{"compound": "Mo3S4Se2", "space_group": "Cm, monoclinic", "system": "+1.5% biaxial strain in the (001) plane", "method": "r2SCAN+D3(BJ)", "remark": "doubtful", "mean electron effective mass [m_e]": 0.69}